First-principles data

r²SCAN run on orthorhombic Pt4Pd3 (100) surface in Immm, no. 71, 4.1 Å thick layer finished: average nearest-neighbour interatomic distance = 2.637 Å, slab thickness between the outermost nuclei = 2.684 Å, min. internuclear distance = 2.502 Å
r²SCAN run on Hg3STe2 in Imm2, (100) surface, 11.2 Å film finished: average nearest-neighbour interatomic distance = 2.629 Å, slab thickness between the outermost nuclei = 9.589 Å, min. internuclear distance = 2.486 Å
r²SCAN run on cubic TiIrCuAl (110) surface in F-43m, no. 216, 4.3 Å thick layer finished: average nearest-neighbour interatomic distance = 2.500 Å, slab thickness between the outermost nuclei = 2.293 Å, min. internuclear distance = 2.470 Å
r²SCAN run on rhombohedral RuPt (10-11) surface in R-3m, no. 166, 4.7 Å thick layer finished: average nearest-neighbour interatomic distance = 2.548 Å, slab thickness between the outermost nuclei = 3.402 Å, min. internuclear distance = 2.494 Å
r²SCAN run on trigonal RbKZn2P2 (11-20) surface in P-3m1, no. 164, 4.0 Å thick layer finished: average nearest-neighbour interatomic distance = 2.580 Å, slab thickness between the outermost nuclei = 4.218 Å, min. internuclear distance = 2.197 Å
GGA-PBEsol run on Ti2C, (100) film, about 10 Å thick, with Zr for the outermost Ti finished: average nearest-neighbour interatomic distance = 2.116 Å, thickness t measured between outermost atomic centres = 9.313 Å, nearest-neighbour distance from a substitution site to the rest of the slab = 2.153 Å
GGA-PBEsol run on Hf2CuGe, thin film exposing the (010) face, film thickness ~8 Å, plane indexed on the ordered lattice, Ni replacing the outermost Cu atoms finished: average nearest-neighbour interatomic distance = 2.495 Å, thickness t measured between outermost atomic centres = 6.009 Å, nearest-neighbour distance from a substitution site to the rest of the slab = 2.431 Å
r²SCAN run on hexagonal ScCuIn (11-20) surface in P63/mmc, no. 194, 9.0 Å thick layer finished: average nearest-neighbour interatomic distance = 2.699 Å, slab thickness between the outermost nuclei = 7.283 Å, min. internuclear distance = 2.562 Å